Simulation summary

BEEF-vdW run on Co4Al3Ge (P4/mmm) finished: DOS within ~0.2 eV of EF = 0.468 states/eV per atom, spin polarization around the Fermi energy = 42.47 %, maximum atom-resolved spin moment = 0.617 Bohr magnetons
DFT (r2SCAN) run on WC-type NbN, uniaxial strain ε = -1% along [11-20] finished: DOS within ~0.2 eV of EF = 0.085 states/eV per atom, E_strain = 1.721 meV atom⁻¹, uniaxial stress (tension positive) = -5.343 GPa